Simulation summary

With r2SCAN, we obtain for Ca2IrPt3Ga4 [P-4m2] a plasma frequency of 4.24 eV, a Fermi-surface rms average of vF of 6.09 ×10⁵ m/s, a λ × ρ0 of 17.3 ×10⁻¹⁶ Ω m², a lowest plasma frequency ωp of 3.64 eV, a Drude plasma energy (maximum over directions) of 4.51 eV and an electrical resistivity times electron mean free path (ρ·λ) for transport along the best axis of 15.0 ×10⁻¹⁶ Ω m².